Q: What does HSE06 on r2SCAN geometries give for substitutional Be on the Si site at the C core of the Lomer edge dislocation in C1 Si1 (No. 216) (Burgers vector 1/2⟨110⟩, line along ⟨110⟩, glide plane (001), core structure: 5/7 ring, one defect per 12.3 Å of line) (remark: not checked against measurements; the crystal between the cell's cores is strongly sheared)?
A: The ground-state charge of the core-segregated defect with E_F at the middle of the band gap is 0.00 e, the lowest-formation-energy charge state in the bulk crystal, E_F at midgap is -1 e, the +1/0 charge-state transition energy at the dislocation core, referenced to the bulk valence band edge is 0.51 eV, the 0/-2 charge-state transition energy at the dislocation core, referenced to the bulk valence band edge is 1.27 eV, the 0/-1 charge-state transition energy in the bulk crystal, away from the dislocation, referenced to the bulk valence band edge is 0.25 eV and the -1/-2 charge-state transition energy in the bulk crystal, away from the dislocation, referenced to the bulk valence band edge is 1.24 eV.